First-principles data

H_i in a-In-Ga-Zn-O (In:Ga:Zn = 5:1:3), H attached to In (1.77 Å) and a second In (2.00 Å), 2.24 Å from the closest O, charge state q = -1; r²SCAN (remark: a learned potential made the glass; this method's wavenumbers just missed their lab check); harmonic ν_max of H: 1711 cm-1; net atomic charge of H from Bader analysis: -0.41 e
hydrogen–vacancy complex (one H in V_O) in amorphous InGaZnO4 quenched at a rate of 270 K ps⁻¹, charge: -1, H–Ga bond: 1.68 Å, H–Zn bond: 1.97 Å, nearest O to H: 2.50 Å; r²SCAN (remark: a learned potential made the glass; this method's wavenumbers just missed their lab check); harmonic ν_max of H: 1435 cm-1; net atomic charge of H from Bader analysis: -0.48 e
amorphous In2O3 containing an H_i defect, H attached to In (1.89 Å) and a second In (1.90 Å), 2.42 Å from the closest O, charge state q = -1; r²SCAN (remark: a learned potential made the glass; this method's wavenumbers just missed their lab check); harmonic ν_max of H: 1421 cm-1; net atomic charge of H from Bader analysis: -0.44 e
substitutional H on an O site in amorphous indium zinc oxide (In/Zn = 1/3), +1 charge state, H coordinated by three Zn (1.88, 1.90, 1.97 Å) and 2.92 Å from the closest O; r²SCAN (remark: a learned potential made the glass; this method's wavenumbers just missed their lab check); harmonic ν_max of H: 891 cm-1; net atomic charge of H from Bader analysis: -0.47 e